DFT results

Si(100)(2×1) saturated with one OH/H pair per dimer (all OH on one side of the row), tricarbonyl(trimethylenemethane)ruthenium adsorbed on a full inhibitor layer of (dimethylamino)trimethylsilane (bound by SiMe3(NMe2) + H* → SiC3H9* + C2H7N; 3.4 per nm²), 1.18 nm² cell, gas at 10 Pa
functional: transition-state theory on HSE06-D3(BJ)//r2SCAN+rVV10
remark: not checked against measurements; with estimated vibrations
log10 θ_mol,eq (fractional, non-reactive) at 250 °C: -10.5

disordered RuO2 layer on Ru(0001), with 3.8 OH per nm² (a model of ruthenium's native oxide), bis(ethylcyclopentadienyl)ruthenium adsorbed, 1.57 nm² cell, gas at 10 Pa
functional: transition-state theory on r2SCAN+rVV10
remark: not checked against measurements; one patch of a glass that a learned potential made
log10 θ_mol,eq (fractional, non-reactive) at 250 °C: -1.9